With r2SCAN ΔSCF, we obtain for a Zn atom (neighbours O at 1.86, 1.90 and 2.00 Å; nearest metal Ga at 3.03 Å; 2.63 Å from the defect) at interstitial H (charge +1; as a hydroxyl; nearest metals Zn at 2.4 Å, Zn at 2.6 Å, In at 2.7 Å, Ga at 3.0 Å and In at 3.0 Å) in a-InGaZnO4 obtained at a quenching rate of 270 K ps⁻¹ (remark: not checked against measurements; a learned potential made the glass; includes a lasting rearrangement of the glass; without the cell's charged background, about 0.2 eV higher per unit of positive charge) a core-electron binding energy shift ΔCEBE of Zn 2p from the Zn mean in the defect-free film of 0.41 eV.